amorphous SiO2 with an OH coverage of 4.1 nm⁻², etch step (*O)3SiF + HF(g) → (*O)2SiF2 + *OH (HF breaking the Si-O back bond), four-coordinate silicon site, initial bond distances 1.58 Å to fluorine and 1.60, 1.61 and 1.63 Å to oxygen, 1.45 nm² cell; transition-state theory on r²SCAN+rVV10 (remark: this method missed its lab check on barriers; one patch of a glass that a learned potential made; one site of one small amorphous model; the reference surface relaxed to a lower form; the surface is metastable, as it has a lower form); log10 k (k in s⁻¹) at 25 °C, starting from the adsorbed state: -9.8; log10 k (k in s⁻¹) at 250 °C, starting from the adsorbed state: -0.2; log10 k (k in s⁻¹) at 600 °C, starting from the adsorbed state: 5.0